compound	space group	functional	DD-r²SCANH direct–fundamental gap difference E$_g$,dir − E$_g$ [eV]
C$_4$CsO$_4$Tl	Cm	DD-r2SCANH with spin-orbit coupling	0.19
LiS$_2$Sb	Cmc2$_1$	DD-r2SCANH with spin-orbit coupling	0.21
Pb2BrCl3	Pmc21	DD-r2SCANH with spin-orbit coupling	0.21
rubidium tin fluoride (RbSnF$_3$)	R3c	DD-r2SCANH with spin-orbit coupling	0.35
magnesium bromide (MgBr$_2$)	P-3m1	DD-r2SCANH with spin-orbit coupling	0.00
matlockite (lead fluorochloride)	P4/nmm	DD-r2SCANH with spin-orbit coupling	0.08
AlNaSSe	Cc	DD-r2SCANH with spin-orbit coupling	0.03
sodium magnesium titanium sulfide (Na$_2$MgTiS$_4$)	I-4	DD-r2SCANH	0.25
Sn3SeS2	P213	DD-r2SCANH with spin-orbit coupling	0.10
ferroelectric KDP	-	DD-r2SCANH	0.03
silver zirconium bromide (Ag$_2$ZrBr$_6$)	R-3	DD-r2SCANH with spin-orbit coupling	0.09
AgI$_4$O$_{12}$Rb	P1	DD-r2SCANH with spin-orbit coupling	0.05
GaGeLi$_3$O$_5$	Pna2$_1$	DD-r2SCANH with spin-orbit coupling	0.00
chalcopyrite CuAlSe2	I-42d	DD-r2SCANH with spin-orbit coupling	0.00
cesium indium fluoride (CsInF$_4$)	P4/mmm	DD-r2SCANH with spin-orbit coupling	0.85
pyrochlore scandium pyrogermanate	-	DD-r2SCANH with spin-orbit coupling	0.11
BrCl$_5$K$_2$	C2/m	DD-r2SCANH with spin-orbit coupling	0.10
silver mercury iodide (Ag$_2$HgI$_4$)	I-4	DD-r2SCANH with spin-orbit coupling	0.00
Cu$_2$O$_2$S	I-4	DD-r2SCANH with spin-orbit coupling	0.00
strontium calcium niobium oxide (Sr$_3$CaNb$_2$O$_9$)	P-3c1	DD-r2SCANH with spin-orbit coupling	0.16
barium monoxide (BaO)	F-43m	DD-r2SCANH with spin-orbit coupling	1.36
B$_3$N$_3$O$_4$Si$_2$	P1	DD-r2SCANH	0.02
lithium titanium copper phosphide (Li$_4$TiCuP$_3$)	Imm2	DD-r2SCANH with spin-orbit coupling	0.35
calcium tellurite (CaTeO$_3$)	Pnma	DD-r2SCANH with spin-orbit coupling	0.05
cubic lithium zinc antimonide	-	DD-r2SCANH with spin-orbit coupling	0.49
barium chlorite (Ba(ClO$_2$)$_2$)	C2/m	DD-r2SCANH with spin-orbit coupling	0.03
BaNNbO$_2$	Ima2	DD-r2SCANH with spin-orbit coupling	0.00
sodium tetrafluoroaurate (NaAuF$_4$)	I4/mcm	DD-r2SCANH with spin-orbit coupling	0.00
Tl3TaO4	P63/m	DD-r2SCANH with spin-orbit coupling	0.03
potassium tantalum vanadium oxide (K$_3$Ta$_3$V$_2$O$_{14}$)	P31m	DD-r2SCANH with spin-orbit coupling	0.54
gallium rhodium oxide (GaRhO$_3$)	P6$_3$/mmc	DD-r2SCANH with spin-orbit coupling	0.14
CsTaO3	R3m	DD-r2SCANH with spin-orbit coupling	0.19